DFT results

formula	space group	case	theory	result
YIrF7	P2_1/c, #14	(100) face, outermost layer F, subsurface F	DFT-r2SCAN	magnetization integrated within the sphere around each topmost Ir atom 0.46 Bohr magnetons
CeIr2Si2	I4/mmm, #139	(101) face, outermost layer Si, subsurface Ir	DFT-r2SCAN	magnetization integrated within the sphere around each topmost Ce atom 0.91 Bohr magnetons